We ran GGA-PBEsol on ordered MgZr0.5Ti0.5Ni2Bi2 (#82) and found that its atomic volume is 19.2 Å3/atom.